{"compound": "gallium aluminum nitride Ga2AlN3", "space_group": "Cmc21, #36", "method": "r²SCAN", "volume [Å³/atom]": 11.0}
{"compound": "TaRu2In intermetallic", "space_group": "Fm-3m, #225", "method": "HSE12s", "volume [Å³/atom]": 15.6}